Calculated properties

PbSe2 in #205, ε_biax = +2.4% in the (111) plane
functional: GFN1-xTB (tight binding)
remark: without LO-TO splitting
highest phonon wavenumber at q = 0 (without LO–TO splitting): 295 1/cm